Calculations on holes in Ca2(Se2O5)(SeO3) [P-1] with r2SCAN + spin-orbit coupling (remark: The holes are so heavy that they may hop rather than move in bands, which the calculation assumes) yield a thermopower S with 1e+18 carriers/cm³ at room temperature of 726 uV/K, a thermopower S with 1e+19 carriers/cm³ at room temperature of 527 uV/K, a thermopower S with 1e+20 carriers/cm³ at room temperature of 329 uV/K and a thermopower S with 1e+21 carriers/cm³ at room temperature of 131 uV/K.